C12H16CaN12O16Rb2 in C2/m, monoclinic by r2SCAN+rVV10 -> average Bader charge of Rb 0.91 e, average Bader charge of Ca 1.66 e, average Bader charge of C 1.97 e, average Bader charge of O -1.27 e, average Bader charge of N -1.34 e, average Bader charge of H 0.58 e
Al11Mg in P6/mmm, hexagonal by r2SCAN meta-GGA -> average Bader charge of Mg 1.51 e, average Bader charge of Al -0.14 e